Simulation summary

MgPb3S2SeTe [I4mm, tetragonal]
functional: r2SCAN
optical absorption threshold at 10 per micron: 1.781 eV
reflectance at 589 nm: 42.84 %
real part of the complex refractive index at 589 nm: 4.519
k (589 nm): 1.078
real part of the complex refractive index at 193 nm: 1.321
k (193 nm): 1.899

Y2ZrN3 [P-3m1]
functional: r2SCAN
computed electronic band gap: 0.00 eV

Ta7Fe [I4/mmm]
functional: HSE12
average DOS within approximately ±0.2 eV of the Fermi level: 0.589 states/eV per atom

Bi2Sb2STe5, 2D sheet
functional: r2SCAN
electron affinity: 4.28 eV